{"formula": "titanium-doped tetragonal-phase Hf0.5Zr0.5O2 (P42/nmc), doping level 6.25% of cation sites", "case": "-1% biaxial strain relative to the polar phase's (111) plane, lowest-energy orientation for this phase, one Hf15Zr15Ti2O64 SQS cell", "xc": "r2SCAN+rVV10", "remark": "the tetragonal cell is distorted, and is tetragonal only on average", "mean Born effective charge of Ti [e]": 5.08, "mean Born effective charge of Hf [e]": 5.28, "mean Born effective charge of Zr [e]": 5.34, "mean Born effective charge of O [e]": -2.65}